DFT results

compound & symmetry & system & functional & remark & result \\
\hline
association complex formed by MoCl5 and AlH(CH3)2 in the gas phase before they exchange ligands to yield MoHCl4 and Al(CH3)2Cl & - & calculated as a doublet & PW6B95-D3(BJ)//ωB97X-D3(BJ) & not checked against measurements & enthalpy at 298 K relative to the separated reactants -46.8 kJ/mol \\
gas-phase dissociative electron attachment e⁻ + InBr3(NCMe) → InBr3⁻ + MeCN & - & NCMe: acetonitrile & PBE0-D3(BJ)//ωB97X-D3(BJ) & not checked against measurements & thermochemical threshold energy at 0 K -1.62 eV \\
Ta(NtBu)(NEt2)3 adsorbed on a free sheet of graphene & - & 0.68 intact molecules per nm² & rev-vdW-DF2//r2SCAN+rVV10 & not checked against measurements & adsorption energy (negative if bound) -0.94 eV \\
am-InGaZnO4 & - & O atom (bonded to 2 Ga and 1 Zn; 3.84 Å from the defect) at an O vacancy (charge 0; the missing O was bonded to 1 Ga and 2 Zn; nearest metals Zn at 1.6 Å, Ga at 1.7 Å, Zn at 1.8 Å, Zn at 2.7 Å and Zn at 3.3 Å) & LAK on r2SCAN geometries & such values missed their lab check; a learned potential made the glass & quadrupole coupling C_Q of ¹⁷O 4.82 MHz \\
clean NiAl(110) surface & - & C atom (in CH3; bonded to 3 H, and to Al and 2 Ni of the surface) of reacted InMe3 (split into C2H6In (on Al and Ni) and CH3 (on Al and Ni)), θ = 1.08 nm⁻² & RPBE ΔSCF on r2SCAN+rVV10 geometries & its lab check passed, but had no case like this; other products may be lower & core-level C 1s binding energy (from the Fermi level, calibrated to one measured line) 284.09 eV \\
non-crystalline In–Ga–Zn oxide with [In]:[Ga]:[Zn] = 2:1:1 & - & In atom (bonded to 6 O; 3.84 Å from the defect) at an O vacancy (charge 0; the missing O was bonded to 2 In and 2 Zn; nearest metals Zn at 1.6 Å, In at 1.9 Å, In at 2.2 Å, Zn at 2.4 Å and In at 3.5 Å) & r2SCAN & such values missed their lab check, which had only other elements; a learned potential made the glass & quadrupole coupling C_Q of ¹¹⁵In -104 MHz; field-gradient asymmetry η 0.68 \\
HfF4(100) facet & - & reaction Hf(SCH3)* + 3 F* → Hf vacancy + HfF3(SCH3)(g) at a top Hf atom (originally bonded to 6 F), surface area of 1.52 nm² per cell & RPBE//r2SCAN+rVV10 & not checked against measurements & desorption energy of the etch product 0.92 eV \\
non-crystalline In–Ga–Zn oxide with [In]:[Ga]:[Zn] = 5:1:6 & - & In atom (bonded to 6 O; 2.88 Å from the defect) at interstitial H (charge +1; as a hydroxyl; nearest metals Zn at 2.4 Å, Zn at 2.6 Å, In at 2.7 Å, In at 2.9 Å and Zn at 3.0 Å) & LAK on r2SCAN geometries & such values missed their lab check, which had only other elements; a learned potential made the glass & quadrupole coupling C_Q of ¹¹⁵In 185 MHz \\
CH3CH(CH3)O adsorbed on Cu(111) & - & - & r2SCAN+rVV10//rev-vdW-DF2 & the same calculation in rev-vdW-DF2 missed its lab check & formation energy (against CH4(g), H2O(g) and H2(g)) 1.60 eV \\
amorphous SiO2 surface bearing 4.1 OH groups per nm² & - & reaction O-H* + HfCp(OMe)3 → O-Hf(C5H5)(OMe)2* + MeOH (HfCp(OMe)3 = (cyclopentadienyl)trimethoxohafnium) at a full inhibitor layer of bis(dimethylamino)dimethylsilane (bound by SiMe2(NMe2)2 + H* → SiC4H12N* + C2H7N; 2.1 per nm²), in-plane cell area 1.45 nm², pressure of the gas 10 Pa & transition-state theory on HSE06-D3(BJ)//r2SCAN+rVV10 & not checked against measurements; one patch of a glass that a learned potential made; the slab has a lower form; with estimated vibrations & Arrhenius activation energy of the reaction from the adsorbed state (250 °C) 0.71 eV; log10 of the rate constant of the reaction from the adsorbed state in s⁻¹ (250 °C) 1.6; log10 of the reverse rate constant in s⁻¹ (250 °C) 7.2; log10 of the reaction probability per collision (250 °C) -10.4 \\
4H-SiC & - & defect pair of B on the C site and F on the C site, energetically preferred configuration in each charge state & HSE06 & not checked against measurements & lowest principal value of the elastic dipole (positive if it expands the crystal) (charge 0) -2.5 eV; middle principal value of the elastic dipole (positive if it expands the crystal) (charge 0) 14.5 eV; highest principal value of the elastic dipole (positive if it expands the crystal) (charge 0) 26.3 eV \\
In2O3 (Ia-3) with Sn on 6.25% of the In sites (1.9×10²¹ cm⁻³) & - & periodic array of neutral dopants, site beside 6 O, at the undoped r2SCAN lattice, site symmetry -3, no spin-orbit coupling & TASK on r2SCAN geometries & not checked against measurements; another form is close in energy, and other methods may prefer it & Fermi level above the conduction band edge (undoped host with as many electrons in jellium) 1.611 eV \\
hydroxylated monoclinic ZrO2(001), with 7.5 bridging OH per nm² & - & reaction O-H* + O-Hf(NMe2)3* → (O)2Hf(NMe2)2* + HNMe2 (later ligand exchange; following O-H* + Hf(NMe2)4 → O-Hf(NMe2)3* + HNMe2; the grafted Hf is bonded to two O and one OH of the surface), 1.07 nm² cell & ωB97M-V//r2SCAN+rVV10 & not checked against measurements & reaction energy (to the separated products, at the best site found) 0.67 eV \\
WSi2 & I4/mmm & Ti on Si's site & r2SCAN + defect scattering theory & not checked against measurements; only the initial slope, as a whole at.% may add far less & residual resistivity in the dilute limit (averaged over directions) 12.2 μΩ cm per at.%; residual resistivity in the dilute limit (along a) 9.05 μΩ cm per at.%; residual resistivity in the dilute limit (along c) 18.6 μΩ cm per at.% \\
single Cr atom on a pristine 2D InSe sheet, one monolayer thick and freestanding & - & at the site where it adsorbs & r2SCAN+rVV10 & - & Bader charge of Cr 0.81 e; Hirshfeld moment of Cr 3.92 μB; net spin moment 4 μB; shortest Cr-Se distance 2.44 Å; shortest Cr-In distance 2.61 Å \\
WCl5 adsorbed on bare Mo(110) & - & coverage 0.89 per nm², reacted: split into WCl (on Mo) and 4 × Cl (on Mo), 4 W-Cl bonds opened & rev-vdW-DF2 & the same calculation in r2SCAN+rVV10 missed its lab check; other products may be lower & reactive adsorption energy from the gas (negative if exothermic) -7.88 eV \\
gas-phase reaction YMeCl2 → YCl2 + Me & - & - & r2SCAN-D4//PBE0-D3(BJ) & not checked against measurements & bond dissociation enthalpy at 298 K 264.3 kJ/mol \\
otherwise clean GaAs(110) surface & - & reaction PH3(g) + CH3* → PH2* + CH4(g) (exchange with a surface group; the molecule's H atom bonds to the surface group's C atom, and the rest of the molecule stays on the surface) at a surface Ga atom, neighbouring As atom carrying H, lateral cell area 1.35 nm² & transition-state theory on RPBE//r2SCAN+rVV10 & not checked against measurements & log10 of the rate of crossing the barrier in s⁻¹ (from the gas at 1 Torr, per free site, 400 °C) -6.1; log10 of the rate of crossing the barrier in s⁻¹ (from the gas at 1 Torr, per free site, 550 °C) -4.7; log10 of the rate of crossing the barrier in s⁻¹ (from the gas at 1 Torr, per free site, 700 °C) -3.6 \\
gas-phase reaction Al(N(CH3)2)2(Me-amd) → Al(CH3NC(CH2)NCH3)(N(CH3)2) + HN(CH3)2 & - & Me-amd: N,N'-dimethylacetamidinate & PBE0-D3(BJ) & the same calculation in ωB97M-V missed its lab check on main-group barriers; the saddle lies below the separated products & activation enthalpy at 298 K (one step) 160.3 kJ/mol; activation entropy at 298 K and 1 bar (one step) -48 J/(mol K) \\
reaction Al(CH3CH(CH2)CH3)(CH3CH(CH3)O)* → Al(CH3CH(CH2)CH3)* + CH3CH(CH3)O* on Al-terminated γ-TiAl(110) & - & - & RPBE//rev-vdW-DF2 & - & activation barrier from the adsorbed reactant 0.63 eV \\
Σ3 (44-5)/(-2-27)[1-10] asymmetric tilt grain boundary in CsCl-type RuAl & - & - & RPBE & not checked against measurements & grain boundary energy 0.831 J/m² \\
O vacancy in the vicinity of the a-InGaZnO4/a-Al2O3 interface & - & 2.5 Å into the amorphous InGaZnO4 from interface 2, total charge +2, reaction: H in the O vacancy + H on a nearby anion → the vacancy + H2 & r2SCAN + transition-state theory with a kT/h prefactor & one path at one site in one model; an end point may not be fully relaxed; not checked against measurements & log10 of the zero-point-corrected reverse rate per second (at 125 °C) 2.5; log10 of the zero-point-corrected reverse rate per second (at 400 °C) 7.0 \\
HfZrO4 & Pc & Ge on Hf's site, polar orthorhombic phase, Hf and Zr in alternate (001) planes, charge +1, spin 1/2, about C1 symmetry, nucleus: O with 2 Hf at 2.01 to 2.24 Å and 1 Zr at 2.15 Å, 2.76 Å from the atom with the most spin & r2SCAN on HSE06 geometries & in a test radical the isotropic part was over 25% off the all-electron value & isotropic ¹⁷O hyperfine coupling a -10.6 MHz; axial ¹⁷O hyperfine coupling b (A∥ = a + 2b) -9.47 MHz \\
OH-covered Cu2O(100) (5.6 bridging OH per nm²), a model for native Cu oxide & - & reaction C6H6N* + H* → aniline at a full inhibitor layer of aniline (bound by aniline + OH* → C6H6N* + H2O; 4.2 per nm²), A = 1.43 nm² per cell & r2SCAN+rVV10 & this method missed its lab check on layers' densities and losses; a higher saddle may lie on the way & activation barrier 1.44 eV \\